{"compound": "H/Pd(111) (single adatom)", "method": "PBEsol", "minimum adatom–Pd distance at the TS of the lowest-barrier hop [angstrom]": 1.70, "z_TS − z_top(clean) for the lowest-barrier hop [angstrom]": 1.01, "q_Bader(TS), lowest-barrier hop [e]": -0.03, "absolute Hirshfeld spin moment of the adatom at the saddle point of the easiest hop [μ_B]": 0.00}